DFT results

PET-OMAD-S (machine-learned potential) run on In3Ga4Sb2As5 [No. 160] finished: volume = 27 Å³/atom
SevenNet-0 (machine-learned potential) run on Hf2CN [No. 123], at p = 8 GPa finished: volume = 12 Å³/atom